an antiparallel bilayer of HfS2 in AbC AcB stacking, sites lettered from the bottom, anions in capitals, in an applied vertical field D/ε0, positive upward, atoms held fixed by LDA (remark: not checked against measurements) => electronic polarizability per area α⊥/ε_0 (from the slope of the potential step versus applied field) 9.54 angstrom
gas-phase dissociation NEt2⁺ (rearranged) → CH3CHNCH2CH3⁺ + H, parent molecule: diethylaminyl radical by ωB97M-V//ωB97X-D3(BJ) (remark: not checked against measurements) => dissociation energy D_0 4.72 eV
rearranged form of α-cristobalite SiO2(101) with NH2, after replacing 0.6 NH2 per nm² by Cl, 1.63 nm² cell by HSE06//r²SCAN+rVV10 (remark: the surface is metastable, as it has a lower form) => Ev of the slab's upper half relative to E_vac -6.51 eV, LUMO level of the upper half of the slab relative to vacuum -0.66 eV
amorphous In-Ga-Zn oxide (In:Ga:Zn = 10:1:1), O atom (bonded to 4 In; 3.27 Å from the defect) at an O vacancy holding one H (charge +1; as H on metal; the missing O was bonded to 3 In; nearest metals In at 2.1 Å, In at 2.2 Å, In at 2.3 Å, In at 3.5 Å and In at 3.8 Å) by r2SCAN (remark: not checked against measurements; a learned potential made the glass; without the cell's charged background, about 0.2 eV higher per unit of positive charge; with the core hole its sign may differ) => initial-state O 1s core-level binding energy shift relative to the O average in the defect-free film 0.30 eV, O 1s binding energy shift in the initial-state approximation, relative to the same atom without the defect 0.15 eV
the gas-phase dissociative electron attachment e⁻ + RhCp(CO)(PMe3) → Rh(CO)(PMe3) + Cp⁻ by r²SCAN-D4//ωB97X-D3(BJ) (remark: not checked against measurements) => 0 K thermochemical threshold energy 2.14 eV
zinc-blende BP in F-43m, Ni on B's site by r²SCAN with HSE06 band edges (remark: such peaks were too low in GaN; this method missed its lab check on levels) => emission peak energy for radiative hole capture in charge state -1 1.19 eV
zinc-blende gallium monoarsenide, point defect Si_Ga, in its lowest form at each charge by DD-r²SCAN => relaxation volume (charge state +1, electron reservoir at the VBM) -2.0 Å^3, relaxation volume (charge state +1, electron reservoir at the CBM) 16.2 Å^3, dE_f/dε_∥ ((001) biaxial strain, tension positive, charge state +1, EF = E_VBM) 11 meV/%, linear coefficient of E_f(ε) for uniaxial stress in the [110] direction, ε > 0 in tension, charge state +1, εF at the VBM 5 meV/%
a-InGaZnO4 obtained at a quenching rate of 3 K ps⁻¹, Ga atom (bonded to 4 O; 3.39 Å from the defect) at an O vacancy holding one H (charge -1; as H on metal; the missing O was bonded to 1 In, 1 Ga and 2 Zn; nearest metals Ga at 1.2 Å, Ga at 1.7 Å, Ga at 2.8 Å, Zn at 3.0 Å and In at 3.3 Å) by LAK on r²SCAN geometries (remark: such values missed their lab check; a learned potential made the glass; it may ionize in a larger cell; metals trap two of the electrons, and in HSE06 such forms are almost never as stable as charge +1) => ⁷¹Ga quadrupole coupling C_Q (eQV_zz/h) -10.8 MHz
an O vacancy in a stack of amorphous SiO2 between TiN(001) electrodes with 1.7 more O per nm², 8.5 Å from the electrode's outer plane at interface 1, in the amorphous SiO2, at a site bonded to 2 Si, 8.6×10¹³ per cm² by LAK (remark: one site in one model; not checked against measurements) => defect formation energy at the electrode Fermi level, referenced to O2 molecules 5.40 eV, E_scav of this O onto an interior N site of the electrode, that N pushed towards or into the interface (negative = favourable) 3.21 eV, E_scav(O), this site → pre-existing V_N in the electrode (negative = exothermic) 0.88 eV, segregation energy of this site's O to the nearer interface (negative = segregation favored) 1.41 eV
monoclinic hafnium(IV) oxide in P2_1/c, (Sc_Hf–N_O) defect complex, charge +1, at a 3-fold site of O, C1 symmetry, local vibrational mode: the only one, mainly a stretch of O-N by r2SCAN (remark: its lab check passed, but had no case like this) => change in harmonic vibrational frequency on ¹⁵N labelling of the ¹⁴N atom of the defect -17.9 cm^-1, change in harmonic vibrational frequency on ¹⁸O labelling of one ¹⁶O lying 1.40 Å from the N of the defect -23.3 cm^-1
4H-carborundum, point defect As_Si, 4H polytype, charge +1, on the Si site with 4 C at 1.88 to 1.89 Å by r2SCAN => average partial charge from Bader analysis of 4 carbon atoms 1.9 Å away from the defect center -2.24 e, average partial charge from Bader analysis of 11 silicon atoms 3.1 Å away from the defect center 2.74 e, q_Bader(C) for one atom 3.1 Å from the defect center -2.73 e
Ca/Ti co-substituted wurtzite AlN with cation-site fractions of 8.33% Ca and 8.33% Ti, (0001) film at +1% biaxial strain, one quasi-random Al40Ca4Ti4N48 cell by r2SCAN (remark: not checked against measurements) => longitudinal acoustic velocity along c (open circuit) 9.71 km s⁻¹
α-aluminum(III) oxide in R-3c, (V_O–Cl_O) defect complex, charge +1, atom: Cl with 4 Al at 2.15 to 2.29 Å and 9 O at 2.64 to 2.78 Å, part of the defect by r2SCAN => ground-state Bader charge of Cl -0.93 e
wurtzite zinc monoxide, point defect N_i, charge +1, spin 1, about Cs symmetry, nucleus: Zn with 4 O at 1.91 to 2.11 Å, 2.81 Å from the atom with the most spin by HSE06 (remark: the isotropic part lacks core polarization) => isotropic hyperfine coupling constant of ⁶⁷Zn 2.81 MHz, axial component (A∥ − A_iso)/2 of the ⁶⁷Zn hyperfine tensor 1.05 MHz
the gas-phase dissociative electron attachment e⁻ + Si2H5(NiPr2) → NiPr2 + Si2H5⁻, parent molecule: (diisopropylamino)disilane by CCSD(T)//ωB97X-D3(BJ) (remark: not checked against measurements) => 0 K thermochemical threshold energy 1.84 eV
elementary step Ir(C2H4)F5* → IrF5* + C2H4* on IrAl(110) with mixed Al/Ir termination by RPBE//rev-vdW-DF2 (remark: only an estimate, as no saddle converged) => ETS − EIS, with the adsorbed reactant as initial state 0.37 eV